formula, space group, system, expt., method, computed minimum direct band gap [eV]
rhombohedral TlHF2, R-3m, "uniaxially strained by +1% along [0001], zero transverse strain", -, DD-r2SCANH, 7.772
cubic InB3N4, P-43m, -1% (111) biaxial strain, -, DFT (LDA), 3.310
orthorhombic silicon disulfide, -, -1.5% uniaxial strain parallel to [010], -, HSE06+D3(BJ), 4.227
4H-SiC, P63mc, -1% biaxial strain in the (11-20) plane, "unstrained SiC (cubic, F-43m): smallest direct gap 6.0 eV (300 K)", mBJ, 4.352
orthorhombic AgBiSF2, Cmcm, -, -, DFT-r2SCAN, 2.979
triclinic Ba2CaB2Se4O2, P-1, -, -, DFT-HSE06, 3.625
orthorhombic SiN (silicon mononitride), Pnnm, -, -, RS-DDH, 3.775
monoclinic InAl3P2Sb2, Cm, -1% (001) biaxial strain, -, evGW@r2SCAN, 1.931
cubic perovskite strontium metasilicate, -, -, -, LC-ωPBE, 11.23
Pb4CdSTe4, R-3m, "+3% uniaxial strain along [1-100], other dimensions held", -, DFT-PBEsol, 0.571
GaAl5PAs5, P3m1, -2.4% biaxial strain in the (0001) plane, -, DFT-HSE06, 2.437
Bi2S3, R-3c, -, Bi2S3 (Pnma): smallest direct gap 1.7 eV (electrodeposited film), HISS+SOC, 1.028
trigonal Al3AsSb2, P3m1, P = 2 GPa, -, DD-PBE0, 0.941
tetragonal SnSiO4, I-4, P = 10 GPa, -, DFT-PBEsol, 3.009
tetragonal Ba4CaTe5, I4/mmm, -, -, PBE0, 2.931
orthorhombic SiSSe, I2_12_12_1, -, -, DFT-PBEsol, 2.420